WZrS2Se2 [P3m1] by rev-vdW-DF2 → average volume per atom 21.4 Å³ per atom
Mo5Ge3 [I4/mcm], +2.25% shear strain between [100] and [001] by LDA → N(E) within ~0.4 eV of EF 0.672 states/eV per atom
W3VS3Se5 [P3m1] by LDA (remark: doubtful: it includes the strain energy of another functional's geometry) → formation energy per atom -0.73 eV atom⁻¹
Mn2RuC6As6 [No. 162] by mTASK (remark: not the ground state) → largest local spin magnetic moment μ_spin 4.404 μ_B